Simulation summary

Q: What does r²SCAN give for Ag2 Al1 F6 Pd1 in P-1, No. 2?
A: The Pugh ratio (K/G) is 3.44, the longitudinal speed of sound is 4.10 km s⁻¹, the S-wave velocity VS is 1.88 km s⁻¹, the average sound speed v_avg is 2.11 km s⁻¹, the Debye temperature is 269 K and the lower limit of lattice thermal conductivity is 0.80 W/(m·K).

Q: What does r²SCAN give for Ag1 Co2 Sc2 Zn5 in P4/mbm, No. 127?
A: The volume is 15.2 Å³/atom.

Task: estimate the r²SCAN result for As2 O2 Sr2 Zn3 in I4/mmm, No. 139.
Answer: modulus of rigidity (G) 46.6 GPa, elastic modulus 116 GPa, Poisson's coefficient ν 0.24, ρ_calc 5.81 g/cm^3, incompressibility K 70.8 GPa and universal anisotropy factor AU 0.33

Q: What does HSE give for C10H13Cl3S2Se in P-1, No. 2?
A: The calculated Eg is 3.52 eV.

Q: What does r²SCAN give for Am3 O6 Ta1 in P2_1/c, No. 14?
A: The net spin moment with SOC is 19.53 μB per formula unit.

Task: estimate the r2SCAN+U+rVV10 result for Cl6 Li1 W1 in P1, No. 1.
Answer: hole mass 6° off [01−1] 7.6 m0, hole effective mass at 2° from the a axis 16 m0 and hole mass 9° off [011] 22 m0

Task: estimate the HSE result for C4H5ON2I in P-1, No. 2.
Answer: calculated Eg 4.58 eV

Task: estimate the r2SCAN+rVV10 result for Au1 Ba4 Cl2 Rh1 in P2/m, No. 10.
Answer: minimum Ba–Rh interatomic distance 3.04 angstrom, minimum Ba–Au interatomic distance 3.20 angstrom and minimum Ba–Cl interatomic distance 3.29 angstrom